Computed values

Ni6SiGe (space group R-3m), 2 + 2 superlattice by DFT (PBEsol) → DOS within ~0.4 eV of EF 0.655 states/eV per atom
SnSb (space group Pmma), 1 + 1 superlattice by DFT-LDA → DOS within ~0.4 eV of EF 0.453 states/eV per atom
Hf2Zr4Pt3Rh3 (space group Pmmn), 2 + 2 superlattice by DFT (PBEsol) → DOS within ~0.4 eV of EF 0.550 states/eV per atom
monoclinic ordered Zr0.5Hf0.25Ti0.25Si (space group Pm, monoclinic), 1 + 1 superlattice by rev-vdW-DF2 → DOS within ~0.4 eV of EF 0.347 states/eV per atom
tetragonal Ba2SnPbO6 (space group P4/mmm, tetragonal), 2 + 2 superlattice by DFT-LDA → DOS within ~0.4 eV of EF 0.364 states/eV per atom
cubic manganese(II) telluride (space group Fm-3m, cubic) by DFT (PBEsol) (remark: not the ground state) → DOS within ~0.4 eV of EF 0.846 states/eV per atom, spin polarisation in the vicinity of the Fermi level -44.42 %, maximum spin magnetic moment on a single atom 3.892 μB; vs experimental value: MnTe (NiAs type, P63/mmc): ordered moment = 5 μB (for Mn)
CaCo2Ga2 (space group Fddd) by WC → DOS within ~0.4 eV of EF 0.712 states/eV per atom
MnCoFe2 (space group P4/mmm), 2 + 2 superlattice by r2SCAN meta-GGA → DOS within ~0.4 eV of EF 0.496 states/eV per atom, spin polarisation in the vicinity of the Fermi level 25.47 %, maximum spin magnetic moment on a single atom 2.922 μB
orthorhombic LaPdAlGa (space group Amm2, orthorhombic), 1 + 1 superlattice by r2SCAN-L → DOS within ~0.4 eV of EF 0.693 states/eV per atom
W2IrPt5 (space group Amm2) by DFT-LDA → DOS within ~0.4 eV of EF 0.702 states/eV per atom
tetragonal Sc6Ru4FeCo (space group P4/mmm, tetragonal), 2 + 2 superlattice by DFT (PBEsol) → DOS within ~0.4 eV of EF 0.865 states/eV per atom, spin polarisation in the vicinity of the Fermi level -23.18 %, maximum spin magnetic moment on a single atom 1.680 μB
monoclinic WV2Re2Al (space group Pm, monoclinic), 2 + 2 superlattice by r2SCAN+SOC → DOS within ~0.4 eV of EF 0.538 states/eV per atom
D023 TiAl3 (space group I4/mmm) by r2SCAN meta-GGA → DOS within ~0.4 eV of EF 0.329 states/eV per atom
tetragonal Hf2RuRh (space group P4/mmm, tetragonal), 3 + 3 superlattice by r2SCAN meta-GGA (remark: doubtful: the cells may differ in a second way, such as a distortion that only some of them made, so their differences needn't come from the stated change) → DOS within ~0.4 eV of EF 0.564 states/eV per atom
TaNbCrMoC2 (space group P3m1), 2 + 2 superlattice by DFT (PBEsol) → DOS within ~0.4 eV of EF 0.451 states/eV per atom
orthorhombic RhSnPb (space group Cmce, orthorhombic), 1 + 1 superlattice by r2SCAN meta-GGA → DOS within ~0.4 eV of EF 0.432 states/eV per atom
tetragonal MgIr2CoC (space group P4/mmm, tetragonal) by r2SCAN meta-GGA → DOS within ~0.4 eV of EF 0.328 states/eV per atom, spin polarisation in the vicinity of the Fermi level -49.87 %
tetragonal Ni2PdPtSi2 (space group P4mm, tetragonal), 1 + 1 superlattice by DFT-LDA → DOS within ~0.4 eV of EF 0.186 states/eV per atom
rhombohedral Sc4Ir2CoNi (space group R-3m, rhombohedral), 2 + 2 superlattice by DFT (PBEsol) → DOS within ~0.4 eV of EF 0.503 states/eV per atom
tetragonal HfCrCu6 (space group P4/mmm, tetragonal), 1 + 1 superlattice by r2SCAN meta-GGA → DOS within ~0.4 eV of EF 0.587 states/eV per atom, spin polarisation in the vicinity of the Fermi level -4.65 %, maximum spin magnetic moment on a single atom 3.801 μB
orthorhombic Hf2TiN (space group Cmmm, orthorhombic) by OFR2 → DOS within ~0.4 eV of EF 0.625 states/eV per atom
tetragonal TiW2N (space group P4/nmm, tetragonal) by TPSS → DOS within ~0.4 eV of EF 0.590 states/eV per atom
Nb2W2C3 (space group C2/m) by r2SCAN meta-GGA → DOS within ~0.4 eV of EF 0.366 states/eV per atom
orthorhombic NbRuCoPt (space group Pmmm, orthorhombic) by r2SCAN meta-GGA → DOS within ~0.4 eV of EF 0.682 states/eV per atom